Computed values

1. AgCuGa2O4 (P-6m2): HSE06 calculated E_g 1.63 eV
2. hexagonal LuInO3 (No. 185): r²SCANh calculated E_g 3.16 eV